DFT results

Formula & Space group & System & Functional & Remark & Result \\
\hline
MoSi$_2$ (molybdenum disilicide) & No. 139 & dissolved Zn, chemical potentials bounded by the elemental phases or spontaneous vacancy formation, competing compounds not considered & optB86b-vdW on r2SCAN geometries & not checked against measurements; may not be converged with the cell's size; this route is in doubt & equilibrium activation energy of diffusion as an interstitial, from its most stable site (Mo-rich) 6.63 eV; equilibrium activation energy of diffusion as an interstitial, from its most stable site (Si-rich) 5.94 eV \\
the gas-phase reaction WOBr → WBr + O & - & - & r2SCAN+rVV10//PBE0-D3(BJ) & not checked against measurements & reaction enthalpy at 298 K 732.1 kJ/mol \\
Al(CH3)2 adsorbed on Al/Ir-terminated IrAl(110) & - & - & rev-vdW-DF2 & - & net Bader charge on the adsorbate 1.03 e; work function change on adsorption (one adsorbate per 1.02 nm²) -0.58 eV; highest harmonic wavenumber of the adsorbate 3024 cm-1 \\
bare InP(110) surface & - & reaction Sb (adatom) + P (top layer) → Sb (top layer) + P (adatom) (an adatom's exchange into the top layer), slab model with a 1.47 nm² lateral cell & r2SCAN+rVV10 & - & zero-point correction to the reaction energy 0.00 eV \\
unimolecular decomposition SiF(NCO)⁻ → NCO + SiF⁻ in vacuum & - & - & ωB97M-V//ωB97X-D3(BJ) & not checked against measurements & dissociation energy at 0 K 4.91 eV \\
sinoite (disilicon dinitride oxide) & - & O-on-N antisite defect next to a H interstitial defect, charge -1, spin 1/2, about C1 symmetry, nucleus: N with 3 Si at 1.69 to 1.82 Å, 1.82 Å from the atom with the most spin & DFT-HSE06 & this charge is never the stable one & net p spin on the atom (in its PAW sphere) 0.054 electrons \\
one Li atom on free-standing monolayer 1H-WSe2 with two neighbouring empty Se columns & - & at the transition state for passing through & r2SCAN+rVV10 & - & distance from the sheet's mid-plane 0.00 Å; Bader charge of Li 0.84 e; Hirshfeld moment of Li 0.14 μB; net spin moment 3 μB; shortest Li-W distance 2.41 Å; deformation energy of the sheet 0.67 eV \\
amorphous SiO2 with 4.1 OH per nm² & - & reaction OH* + PhSH → SPh* + H2O (PhSH = benzenethiol), 1.45 nm² cell, gas at 10 Pa & transition-state theory on rev-vdW-DF2//r2SCAN+rVV10 & this method missed its lab check on sticking probabilities; one patch of a glass that a learned potential made; the slab has a lower form & log10 of the net rate per site in s⁻¹, ignoring competing reactions (150 °C) -13.8; log10 of the net rate per site in s⁻¹, ignoring competing reactions (250 °C) -11.6; log10 of the net rate per site in s⁻¹, ignoring competing reactions (350 °C) -10.1; log10 of the net rate per site in s⁻¹, ignoring competing reactions (450 °C) -9.0 \\
N vacancy close to the Si$_3$N$_4$/GaN interface for the two polar orientations of GaN & - & 6.0 Å into the GaN from interface 2, the N face, (000-1), of GaN against Si3N4, total charge +2, reaction: H in the N vacancy → the vacancy + H on a nearby anion & DFT-r2SCAN & one path at one site in one model; the products have a lower arrangement; only H's modes are counted; not checked against measurements & zero-point correction to the forward barrier (with hydrogen) 0.003 eV; zero-point correction to the forward barrier (with deuterium) 0.002 eV; zero-point correction to the reverse barrier (with hydrogen) -0.151 eV; zero-point correction to the reverse barrier (with deuterium) -0.107 eV; zero-point correction to the reaction energy (with hydrogen) 0.154 eV; zero-point correction to the reaction energy (with deuterium) 0.109 eV \\
In- and Nb-codoped o-HfO$_2$ (Pca2₁), In at 3.12% and Nb at 3.12% of the cation sublattice & - & unstressed, one Hf$_{30}$InNbO$_{64}$ SQS, uniform polarization inversion, polar → tetragonal → reversed polar & HSE06 on r2SCAN+rVV10 geometries & not checked against measurements & switching barrier 71.7 meV per formula unit \\
AlN (aluminum nitride) & - & C dopant on an Al site, net charge -1, off-centre C in the optimised geometry & DFT-r2SCAN & - & on-site force constant of C (softest direction) 16.4 eV/Å²; on-site force constant of C (intermediate direction) 18.6 eV/Å²; on-site force constant of C (stiffest direction) 22.4 eV/Å² \\
OH-terminated amorphous HfO$_2$ (6.7 OH nm⁻²) & - & dimethylbis(methylcyclopentadienyl)hafnium adsorbed on a full inhibitor layer of bis(dimethylamino)dimethylsilane (bound by SiMe2(NMe2)2 + H* → SiC4H12N* + C2H7N; 1.7 per nm²), less one molecule per cell,, 1.19 nm² of surface per supercell & r2SCAN+rVV10 & one patch of a glass that a learned potential made & shortest distance from the molecule's H to the surface's O 2.17 Å; height of the precursor's Hf above the undisturbed layer's top heavy atom -0.8 Å; net Bader charge of the adsorbed molecule -0.01 e \\
sublimation Ga2(dmap)2(Me)4(s) → Ga2(dmap)2(Me)4(g) & - & ordered model of a disordered molecular solid, space group P21/c, 4 formula units in the primitive cell, assumed isostructural with the indium analog & rev-vdW-DF2 & this method missed its lab check on differences between like compounds; this functional's sublimation energies depend on the pseudopotentials & static sublimation energy (no vibrations) 118.4 kJ/mol; sublimation enthalpy at 298 K (estimated as the static energy minus 2RT) 113.4 kJ/mol; energy to separate the crystal into unrelaxed molecules 120.7 kJ/mol; energy change of a free molecule on relaxing from its shape in the crystal -2.3 kJ/mol \\
interstitial H in a non-crystalline In-Ga-Zn mixed oxide (In:Ga:Zn = 2:1:3 by moles of metal) & - & number of atoms: 162, sample index: 4, Fermi level: CBM, reference: ½H$_2$ & DFT-r2SCAN & a learned potential made the glass; the activation energy is too high, to judge by measurements & lowest formation energy plus long-range migration barrier (charge +1) -0.18 eV \\
Si(OEt)4 adsorbed on Si(100)-(2×1), with one Cl on each dimer atom & - & coverage 0.85 per nm², intact & RPBE-D3//r2SCAN+rVV10 & not checked against measurements & adsorption energy (negative if bound) -0.53 eV \\
*C$_2$H$_5$ → *C$_2$H$_4$ + *H on the Al/Rh-terminated RhAl(110) facet & - & - & rev-vdW-DF2 & this method missed its lab check & activation barrier from the adsorbed reactant 0.48 eV \\
gas-phase ion-pair formation e⁻ + B(OEt) → B⁻ + OEt⁺ (rearranged) + e⁻ & - & - & B2GP-PLYP-D3(BJ)//ωB97X-D3(BJ) & not checked against measurements & thermochemical threshold energy at 0 K 12.27 eV \\
gaseous Ni(MeCp)(OH) & - & name: hydroxo(methylcyclopentadienyl)nickel & ωB97M-V without VV10//ωB97X-D3(BJ) & - & dipole moment 2.20 D \\
SiF2I adsorbed on Si-terminated C54-TiSi2(111) & - & - & rev-vdW-DF2 & - & shortest bond from adsorbate Si to surface Ti 2.56 Å; shortest bond from adsorbate Si to surface Si 2.83 Å; shortest bond from adsorbate I to surface Si 2.91 Å; F-Si bond length within the adsorbate 1.62 Å; Si-I bond length within the adsorbate 2.66 Å \\
CH$_3$CH$_2$CH$_2$* → CH$_3$CHCH$_2$* + H* on Mo(321) & - & - & RPBE//rev-vdW-DF2 & - & activation barrier from the adsorbed reactant 0.18 eV \\
Si$_3$Ge (space group P-4m2) in which Al replaces 2.08% of the Ge atoms (2.5×10²⁰ cm⁻³) & - & atomically ordered alloy, neutral dopants on a regular lattice, r2SCAN cell of the dopant-free crystal, SOC off & TASK on r2SCAN geometries & not checked against measurements & energy of the conduction valley at 0.33 of the way from Γ to Z relative to the band edge (undoped host) 0.254 eV; change on doping in the energy of the conduction valley at 0.33 of the way from Γ to Z relative to the band edge -0.013 eV \\
gas-phase reaction PEt3 + H2O → PEt2(OH) + C2H6 & - & - & CCSD(T)//PBE0-D3(BJ) & not checked against measurements & reaction enthalpy at 298 K -35.3 kJ/mol \\
bare TiN(100) & - & reaction [C4H4N]* + Ru(EtCp)2 → EtCp* + [C4H4N]Ru(EtCp)* (Ru(EtCp)2 = bis(ethylcyclopentadienyl)ruthenium) at a full inhibitor layer of pyrrole (bound by pyrrole → C4H4N* + ½ H2; 3.9 per nm²), 1.78 nm² cell & rev-vdW-DF2//r2SCAN+rVV10 & not checked against measurements; from a constrained structure, not a true saddle; the constraint may raise the top & transition-state energy (relative to the separated reactants) 2.24 eV; activation barrier (from the adsorbed state) 2.65 eV \\
aqueous conversion of [Cr(SO4)(H2O)5]⁺ (octahedral, quartet, ligand bound by 1 sulfuryl O) to [Cr(SO4)(H2O)4]⁺ (octahedral, quartet, ligand bound by 2 sulfuryl O) & - & balanced by liquid water; ligand, in any protonation state: sulfate & ωB97M-V/SMD//B3LYP-D4 with no outer waters & not checked against measurements & standard Gibbs energy change at 25 °C 5.9 kJ/mol \\
CH$_2$CHCHCH$_2$ on Ru(10$\bar{1}$1) & - & - & rev-vdW-DF2 & - & shortest bond from adsorbate C to surface Ru 2.10 Å; shortest bond from adsorbate H to surface Ru 1.95 Å; C-H bond length within the adsorbate 1.15 Å; longest C-C bond length within the adsorbate 1.46 Å \\
RuAl (ruthenium aluminide) & No. 221 & Pt on Al's site at the antiphase boundary on (112), displacement vector 1/2[11$\bar{1}$], after lateral displacement from the ideal structure & DFT-r2SCAN & - & Bader charge of Pt (on the site nearest the fault plane) -1.50 e; distance from Pt to its nearest atom (on the site nearest the fault plane) 2.518 Å; Bader charge of Pt (far from the fault) -0.66 e; distance from Pt to its nearest atom (far from the fault) 2.607 Å; relaxation volume (far from the fault) 3.5 Å³ \\
gaseous TiCl3(OSiH3) & - & name: trichloro(siloxo)titanium & ωB97M-V//ωB97X-D3(BJ) & - & change in the anion's energy on relaxing from the neutral's geometry -0.72 eV \\
O interstitial in a TaN(001)/amorphous Al$_2$O$_3$/TaN(001) stack with 4.8 additional O per nm² & - & separation of 2.0 Å from the electrode's top atomic plane facing interface 2, areal concentration 8.0×10¹³ cm⁻² & DFT-r2SCAN & one site in one model; the defect moves or rebonds away from this site & number of Bader electrons that the electrode gains from the defect -0.77; length of the O atom's shortest bond, to Ta 1.77 Å; Bader charge of the O atom -1.19 e \\
a-In-Zn-O (In:Zn = 1:5) containing an O_i defect & - & at a site where it rests at charge 0 as a peroxide ion, with O bonded to Zn at 1.99 Å, Zn at 2.01 Å, Zn at 2.30 Å, and O bonded to Zn at 1.96 Å, Zn at 2.05 Å, Fermi level at the conduction band minimum, against ½O2 & DFT-r2SCAN & a learned potential made the glass; not checked against measurements, and a related check on crystals missed; a single hole may be bound too weakly; one site in one model & formation energy (charge -1) 0.62 eV \\
AlN (wurtzite), Zn content 8.33% and Ge content 8.33% of cation sites & - & unstressed, disorder represented by a single Al$_{40}$Zn$_4$Ge$_4$N$_{48}$ quasirandom cell & r2SCAN+rVV10 & this method missed its lab check & optical permittivity perpendicular to c 4.43; optical permittivity along c 4.65 \\
amorphous oxide of In and Zn in the atomic ratio 1:2 & - & Zn atom (neighbours O at 2.00, 2.01, 2.08, 2.21 and 2.35 Å; H at 1.81 Å; nearest metal Zn at 3.01 Å; 1.81 Å from the defect) at interstitial H (charge 0; as H on metal; nearest metals Zn at 1.8 Å, Zn at 1.8 Å, Zn at 1.9 Å, Zn at 2.8 Å and In at 3.2 Å) & HSE06 on r2SCAN geometries & a learned potential made the glass; the isotropic part lacks core polarization; this form is never the stable one in HSE06 & isotropic ⁶⁷Zn hyperfine coupling -21.8 MHz; principal ⁶⁷Zn hyperfine value (smallest in size) -9.9 MHz; principal ⁶⁷Zn hyperfine value (middle in size) -23.3 MHz; principal ⁶⁷Zn hyperfine value (largest in size) -32.1 MHz \\
wurtzite beryllium oxide & No. 186 & Co dopant on a Be site & r2SCAN with HSE06 band edges & less sure for a partly filled d or f shell; the host's gap may be too narrow; this method missed its lab check & transition level above valence band (+1/0) 2.35 eV; transition level below conduction band (+1/0) 7.22 eV; transition level above valence band (0/-1) 6.44 eV; transition level below conduction band (0/-1) 3.12 eV; transition level above valence band (-1/-2) 8.54 eV; transition level below conduction band (-1/-2) 1.03 eV \\